{"compound": "Li4Mg4Ge3", "space_group": "P-3m1", "method": "r2SCAN", "atomic volume [Å³/atom]": 17.8}
{"compound": "lithium metaphosphate", "space_group": "Pbcm", "experimental value": "LiPO3 (monoclinic, P2/c): formation enthalpy = -1254.8 kJ/mol (298 K)", "method": "r2SCAN+D4", "enthalpy of formation [eV atom⁻¹]": -2.45}
{"compound": "Rb3SbS2F4", "space_group": "P3m1", "system": "start: HSE06", "method": "GW (G0W0 from HSE06)", "calculated bandgap [eV]": 4.73}
{"compound": "DyCo2B2", "space_group": "I4/mmm", "method": "PBE", "ρ [g/cm³]": 8.50, "energy above the convex hull of competing phases [meV atom⁻¹]": -57, "total density of states (TDOS) at E_F [per eV per atom]": 0.31}
{"compound": "RbAg2As", "space_group": "I41/amd", "method": "HSE06", "calculated smallest direct gap [eV]": 0.90}
{"compound": "SbNH3Cl7", "space_group": "P1", "method": "r2SCAN+D4", "enthalpy of formation [eV atom⁻¹]": -0.69}
{"compound": "TlCuFe2O4", "space_group": "Fmm2", "method": "r2SCAN+rVV10", "atomic volume [Å³/atom]": 16.0}
{"compound": "Cs2CaMgBi2", "space_group": "P-4m2", "method": "r2SCAN+rVV10", "enthalpy of formation [eV atom⁻¹]": -0.78}